First-principles data

According to r²SCAN+rVV10 with HSE06 band edges, the La_Sr defect in Sr2ZnSbP (P21/m, monoclinic) (2e site (0.23, 0.25, 0.97)) has a no. of unpaired electrons for defect charge +1 of 0.00 and a no. of unpaired electrons for defect charge 0 of 1.
According to HSE06, a (001)-oriented C4H12N2O10P2V2 surface (P21/c, monoclinic) (a half layer of H termination above 2 H and VO, from the bulk band edges) has an ionization energy of 6.07 eV.